First-principles data

Compound  Symmetry  Method  net spin moment [μB per atom]
Al2O2(C4O4)  C2/m  r2SCAN+rVV10  0.0
Li5VOF5  C2/m  r2SCAN+U  0.0